DFT results

We ran r²SCAN+rVV10//rev-vdW-DF2 on the reaction MoO2(acac)2* → MoO(acac)2* + O* on Mo(110) precovered with 9.1 NH per nm² (1.75 nm² cell, acac: acetylacetonate) (remark: the same calculation in rev-vdW-DF2 missed its lab check on clean surfaces' barriers; the layer has a lower arrangement that the search missed; the barrier may be too high, as the path starts above the reactants' lowest state; the layer rearranges into a higher form than its reference, and a lower one may exist; any barrier to entering the layer is left out) and found that its transition-state energy referenced to the vapor-phase reactant is -3.09 eV.
We ran optB88-vdW//rev-vdW-DF2 on the reaction AlH3(N(CH3)3)* → AlH2(N(CH3)3)* + H* on Ir(111) precovered with 2.5 Me-amd per nm² (1.61 nm² cell, Me-amd: N,N'-dimethylacetamidinate) (remark: the same calculation in rev-vdW-DF2 missed its lab check on clean surfaces' barriers) and found that its transition-state energy referenced to the vapor-phase reactant is -2.97 eV.